Computed values

| crystal | space group | system | theory | remark | result |
|---|---|---|---|---|---|
| amorphous Ga-Zn oxide (Ga:Zn = 1:1) | - | Zn atom (bonded to 4 O; 3.74 Å from the defect) at an O vacancy holding one H (charge +1; as H on metal; the missing O was bonded to 1 Ga and 3 Zn; nearest metals Zn at 1.7 Å, Zn at 1.8 Å, Zn at 2.6 Å, Ga at 3.2 Å and Ga at 3.2 Å) | HSE06 on r2SCAN geometries | such values missed their lab check; a learned potential made the glass; includes a lasting rearrangement of the glass; the sign means little, as η is near 1 | ⁶⁷Zn quadrupole coupling constant (C_Q) -28.5 MHz |
| an O vacancy near the interface of amorphous Al2O3 on amorphous InGaZnO4 | - | 2.0 Å into the amorphous Al2O3 from interface 1, at a site bonded to 2 Al + 1 In | DFT-r2SCAN | one site in one model; a lower structure may be missing; the same calculation in HSE06 missed its lab check | U_eff = E(q+1) + E(q−1) − 2E(q) at q = +1 -0.91 eV |
| a 6-atom Au cluster on monolayer WSe2 | - | unreacted with the surface | rev-vdW-DF2 | the same calculation in r2SCAN+rVV10 missed its lab check; the flat form isn't level | energy of the heaped or upright form less the flat-lying form -0.08 eV |
| a-InGaZnO (In:Ga:Zn = 4:2:3) | - | Ga atom (bonded to 4 O; 3.07 Å from the defect) at interstitial H (charge -1; as a hydroxyl; nearest metals Zn at 2.5 Å, Zn at 2.5 Å, In at 2.6 Å, In at 2.9 Å and In at 3.0 Å) | HSE06 on r2SCAN geometries | such values missed their lab check; a learned potential made the glass; it may ionize in a larger cell; metals trap two of the electrons, and in HSE06 such forms are almost never as stable as charge +1 | ⁷¹Ga quadrupole coupling constant (C_Q) 15.3 MHz |
| a single Cu adatom at a close-packed step, with Ru in every second site of its edge, of Cu(100) | - | - | RPBE | the same calculation in r2SCAN+rVV10 missed its lab check on barriers; the added element's arrangement is assumed | hop barrier on the terrace at the top of the step 0.513 eV; hopping activation energy along the base of the step 0.273 eV; E$_a$ for step descent by hopping (initial state at the upper step edge) 0.571 eV; Ehrlich–Schwoebel barrier for hopping (step-descent saddle energy minus terrace saddle energy) -0.121 eV; step-down diffusion barrier via atomic exchange, relative to the upper-edge site 0.415 eV; ΔE$_{ES}$ for the exchange mechanism, E$_{TS}$(descent) − E$_{TS}$(terrace) -0.277 eV |
| Lu-doped wurtzite AlN with Lu on 33.3% of cation sites | - | (0001) film at -3% biaxial strain, one quasi-random Al32Lu16N48 cell, lowest unconstrained path found for polarization reversal in 48 formula units | DFT (LDA) | not checked against measurements | transition-state energy for polarization switching, relative to the initial polar state 56.2 meV per formula unit |
| gas-phase electron-impact dissociative ionization e + TaO$_2$Br → TaOBr⁺ + O + 2e | - | - | PBE0-D3(BJ)//ωB97X-D3(BJ) | not checked against measurements | thermodynamic threshold energy at 0 K 14.63 eV |
| α-phase Al$_2$O$_3$(0001) surface after hydroxylation, with an areal density of bridging OH of 15.3 nm⁻² | - | reaction O-H* + Hf(OtBu)4 → O-Hf(OtBu)3* + tBuOH (first ligand exchange), 1.37 nm² cell | HSE06-D3(BJ)//r2SCAN+rVV10 | not checked against measurements | E$_{ads}$ before reaction (negative = bound) -1.92 eV; reaction energy from separated reactants to separated products -1.66 eV; E(separated products, best site found) − E(separated reactants) -2.13 eV; reaction energy ΔE, separated reactants → adsorbed products (before desorption) -2.12 eV; product desorption energy 0.45 eV |
| reaction TaCp(CO)4* → TaCp(CO)3* + CO* on Si-terminated TaSi2(10-12) | - | - | harmonic transition-state theory on RPBE//rev-vdW-DF2 | the surface itself rearranges; no saddle, and the path may rise further | log10 of the site-normalized backward rate constant in s⁻¹ at unit coverages, 300 °C -8.3 |
| F-capped α-cristobalite SiO$_2$ (101) facet (4.9 F per nm² before adsorption) loaded with 0.6 adsorbed HF per nm² | - | removal of one surface atom as SiF4(g), 1.63 nm² cell | rev-vdW-DF2//r2SCAN+rVV10 | not checked against measurements; a rebuilt layer, which a real surface needn't reach; an upper bound | energy required for removal at the least strongly held site found, any ligands being taken from the surface 4.65 eV |
| NiAl | Pm-3m | in shear on (112) along [-1-11], other stresses relaxed | DFT-r2SCAN | - | strain normal to the shear plane at 1.4% shear strain 0.3 %; strain normal to the shear plane at 3.5% shear strain 0.8 %; strain normal to the shear plane at 7% shear strain 1.7 %; strain normal to the shear plane at 10.5% shear strain 2.5 %; strain normal to the shear plane at 14% shear strain 3.4 %; strain normal to the shear plane at 17.5% shear strain 4.2 % |
| IGZO | P2/m, #10 | N interstitial, Ga and Zn ordered in rows, charge +1, spin 1, about Cs symmetry, nucleus: In with 6 O at 2.10 to 2.31 Å, 2.95 Å from the atom with the most spin | DFT-HSE06 | this charge is never the stable one | quadrupolar coupling constant C$_Q$ of ¹¹⁵In 207 MHz; electric field gradient asymmetry parameter 0.20; N↑ − N↓ in the atom's Voronoi cell 0.007 electrons; local s-channel spin population (PAW-sphere projection) 0.002 electrons; integrated p spin density inside the atomic PAW sphere 0.004 electrons; atomic d spin population ρ$_d$ (PAW sphere) 0.004 electrons |
| clean Si(001) 2×1 | - | reaction SnH4(g) → SnH3* + H* (dissociative adsorption; SnH3 goes to the Ge atom and H to the Si atom) at the two atoms of one dimer (bare Si and bare Ge), 2.36 nm² cell | r2SCAN+rVV10 | this method missed its lab check on barriers; a barrierless path may exist | transition-state energy relative to the adsorbed state 0.05 eV; apparent activation energy (TS relative to the separated reactants) -0.69 eV; E$_a$,rev 1.63 eV |
| hydrolysis of the Ge–H bond of GeH$_3$-H in water | - | 3 further explicit waters, in pure water, direct path with no adduct | ωB97M-V/SMD//B3LYP-D4 | this method missed its lab check; ωB97M-V's barriers for Ge and SiGe are far above those from measured etch rates | gas-phase electronic component of the free-energy barrier at 25 °C 192.6 kJ mol⁻¹; implicit solvation term in ΔG‡ (25 °C) -37.2 kJ mol⁻¹; ΔZPE‡ at 25 °C -4.2 kJ mol⁻¹; thermal contribution to the activation enthalpy (excluding zero-point energy) at 25 °C -4.1 kJ mol⁻¹; ΔG‡ − ΔH‡ at 25 °C (entropic term, −TΔS‡) 40.8 kJ mol⁻¹ |
| amorphous oxide of In and Ga in the atomic ratio 2:1 | - | O atom (bonded to 3 In and 1 Ga; to 2 In and 1 Ga without the defect; 2.54 Å from the defect) at an O vacancy holding two H (charge 0; as two H on metals; the missing O was bonded to 3 In and 1 Ga; nearest metals Ga at 1.9 Å, In at 2.2 Å, In at 2.3 Å, In at 2.5 Å and In at 3.4 Å) | DFT-r2SCAN | not checked against measurements; a learned potential made the glass; with the core hole its sign may differ | initial-state ΔBE(O 1s) vs. the O mean in the defect-free film -0.24 eV; initial-state O 1s core-level binding energy shift relative to the same atom in the defect-free structure 0.12 eV |
| gaseous SnMe3(OPh) | - | name: trimethyl(phenoxo)tin | ωB97M-V//ωB97X-D3(BJ) | - | Sn 5p character of the added electron's orbital in the geometry-optimised anion 41 %; Sn 5s character of the added electron's orbital in the geometry-optimised anion 20 %; C 2p character of the added electron's orbital in the geometry-optimised anion 17 %; O 2p character of the added electron's orbital in the geometry-optimised anion 10 %; H 1s character of the added electron's orbital in the geometry-optimised anion 5 %; root-mean-square (RMS) radius of the orbital occupied by the extra electron in the geometry-optimized anion 2.2 Å |